First-principles data

Au5Mo (space group Cmmm, orthorhombic) was studied in HSE06 (remark: not the ground state), where its volume equals 17.7 A^3/atom.
AlInCaGe2 (space group P3m1, trigonal) was studied in r²SCAN, where its volume equals 23.4 A^3/atom.
Sn6Si5Ge (space group Cm, monoclinic) was studied in GGA-PBEsol (remark: doubtful: it relaxed to a cell whose proportions differ from the given one's by over 8%), where its volume equals 27.0 A^3/atom.
AlAuZr (space group P63/mmc, hexagonal) (uniaxial strain ε = +1.5% along [11-20]) was studied in GGA-PBEsol, where its volume equals 18.0 A^3/atom.